Computed values

compound & space group & case & method & remark & result \\
\hline
PtZrSe2Te2 & P3m1, #156 & neutral Te vacancy (site 4 of 4), simulation box of 36 atoms & r2SCAN+rVV10 & doubtful & electronic density of states near the Fermi level (within about 0.4 eV) 0.293 states/eV per atom \\
RhRuSrP2 & I-4m2, #119 & - & DFT-HSE06 & - & electronic density of states near the Fermi level (within about 0.4 eV) 0.255 states/eV per atom \\
NiPdCoFe & P4mm, #99 & neutral Pd vacancy, simulation box of 32 atoms & vdW-DF2 & - & electronic density of states near the Fermi level (within about 0.4 eV) 1.161 states/eV per atom; electron spin polarization in an energy window around EF -66.29 %; net spin magnetic moment per cell 42.61 μ_B; highest spin moment of any atom 2.668 μ_B \\
Bi2FeZr6 & P31m, #157 & - & OFR2 & - & electronic density of states near the Fermi level (within about 0.4 eV) 0.984 states/eV per atom \\